clean (110) facet of W, HfCl4 adsorbed on a full inhibitor layer of (dimethylamino)dimethyl(octyl)silane (bound by SiMe2(nOct)(NMe2) → SiC11H26N* + CH3*; 1.3 per nm²), less one molecule per cell,, 1.48 nm² supercell; transition-state theory on r2SCAN+rVV10 (remark: not checked against measurements; with estimated vibrations); Arrhenius activation energy for molecular desorption (250 °C) 2.55 eV; log10 of the prefactor of molecular desorption in s⁻¹ at 250 °C 18.3; base-10 logarithm of the rate constant for desorption of the intact molecule in s⁻¹ at 150 °C -12.0; base-10 logarithm of the rate constant for desorption of the intact molecule in s⁻¹ at 250 °C -6.2; base-10 logarithm of the rate constant for desorption of the intact molecule in s⁻¹ at 350 °C -2.3